DFT results

Fe3Co4Ga (space group Im-3m) by r²SCAN → formation energy from the elements -0.22 eV atom⁻¹
NdPtAl3 (space group I4mm) by r2SCAN+rVV10 → formation energy from the elements -0.90 eV atom⁻¹